At the r2SCAN+SOC level, Sc8AsP5S2 (Immm, orthorhombic) shows a density of states within about 0.4 eV of the Fermi level of 0.241 states/eV per atom.

According to HSE06+D3(BJ), C12H12Cl4AgN2 (P-1, triclinic) (remark: doubtful: a missing or small moment may come from starting with too little spin, or none) has a density of states within about 0.4 eV of the Fermi level of 0.078 states/eV per atom.

According to EV93, PtTi (C2/m, monoclinic) has a density of states within about 0.4 eV of the Fermi level of 1.026 states/eV per atom.

According to r2SCAN, titanium mononitride (I4/mmm, tetragonal) has a density of states within about 0.4 eV of the Fermi level of 0.411 states/eV per atom.

According to PBEsol, Ge2Si3C2 (R3m, rhombohedral) (under 1.5 GPa pressure) has a density of states within about 0.4 eV of the Fermi level of 0.181 states/eV per atom.

According to N12, LuAg2O4 (I41/a, tetragonal) (lattice parameters set to LuCu2O4 values) (remark: doubtful: the cells may be in different spin or electronic states, so their differences needn't come from the stated change) has a density of states within about 0.4 eV of the Fermi level of 0.498 states/eV per atom.

At the vdW-DF-C09 level, manganese germanium nitride (R-3m, rhombohedral) (remark: not the ground state) shows a density of states within about 0.4 eV of the Fermi level of 0.462 states/eV per atom and a largest spin moment on one atom of 2.471 μB. As measured, MnGeN2 (phase not stated) has an ordered moment of 4.8 μB (for Mn, 4.2 K).

According to PBEsol+D3(BJ), C4H6As10 (P21/c, monoclinic) (under 2 GPa pressure) has a density of states within about 0.4 eV of the Fermi level of 0.110 states/eV per atom.

At the GAM level, TaCoTe2 (P21/c) (at 6 GPa) shows a density of states within about 0.4 eV of the Fermi level of 0.739 states/eV per atom.

At the PBEsol level, dichromium carbide (Fddd, orthorhombic) (ε_biax = -4.5% in the (001) plane, all other strains zero) shows a density of states within about 0.4 eV of the Fermi level of 0.678 states/eV per atom, an energy relative to the unstrained cell of 105.6 meV/atom and a mean in-plane stress, positive in tension of -47.16 GPa.

At the HISS level, IrCo6Ni5 (Cmmm, orthorhombic) shows a density of states within about 0.4 eV of the Fermi level of 0.333 states/eV per atom, a spin polarisation near the Fermi level of -38.55 % and a largest spin moment on one atom of 2.118 μB.

At the optPBE-vdW level, Ni5CuSb2 (R3m, rhombohedral) (R3m ordered phase, 25% dissimilar pairs) shows a density of states within about 0.4 eV of the Fermi level of 0.769 states/eV per atom.

According to rev-vdW-DF2, NbSe2 (P63/mmc) (-3% biaxial strain in the (0001) plane, other dimensions held) has a density of states within about 0.4 eV of the Fermi level of 0.589 states/eV per atom, an energy relative to the unstrained cell of 24.70 meV/atom and a mean in-plane stress, positive in tension of -6.419 GPa.

According to r2SCAN+rVV10, VSn2PtSe8 (P3m1, trigonal) has a density of states within about 0.4 eV of the Fermi level of 0.286 states/eV per atom, a spin polarisation near the Fermi level of 68.18 % and a largest spin moment on one atom of 1.693 μB.

At the r2SCAN level, Sn2CdTe3 (C2/c, monoclinic) (lattice parameters set to Sn2GeTe3 values) shows a density of states within about 0.4 eV of the Fermi level of 0.150 states/eV per atom.

At the r2SCAN level, Sr2Mg2ZnIn3Si4 (Cm, monoclinic) shows a density of states within about 0.4 eV of the Fermi level of 0.231 states/eV per atom.